Calculated properties

Experiment gives MgSiN2 (Pna21) a band gap of 5.6 eV (X-ray emission and absorption).
Task: estimate the DSH result for MgSiN2 (Cm).
Answer: computed band gap 4.68 eV

Task: estimate the SCAN result for YCu₃AsP (P3m1, No. 156) (periodic 1/1 multilayer) (remark: doubtful: it includes the strain energy of another functional's geometry).
Answer: energy of formation -0.60 eV/atom

Q: What does PBEsol+SOC give for t-zirconium dioxide?
A: The mean electron mass is 0.76 m_e.

Task: estimate the TM result for the V-Mo-Rh-Ga compound V₃Mo₃RhGa (R3̄, No. 148) (periodic 2/2 multilayer).
Answer: computed band gap 0.00 eV

Q: What does PBEsol give for the Ti-W-Al-Ga compound Ti₂WAl₂Ga (C2/m, No. 12)?
A: The bulk modulus is 147 GPa.

Q: What does r2SCAN give for the Sr-Ag-Bi compound SrAgBi (P6₃mc, No. 186)?
A: The elastic constant C44 is 21.70 GPa, the Poisson's ratio (Hill average) is 0.228, the longitudinal speed of sound in a polycrystal is 3.033 km/s, the transverse speed of sound in a polycrystal is 1.801 km/s and the elastic Debye temperature is 190.7 K.

Q: What does r2SCAN give for MnZnMo2O8 (P2) (1 + 1 superlattice)?
A: The largest spin moment on one atom is 4.364 μB.

Q: What does r2SCAN give for Zr₂Cu₂SiGeP₂ (P4̄m2, No. 115) (periodic 1/1 multilayer)?
A: The volume is 15.4 Å³/atom.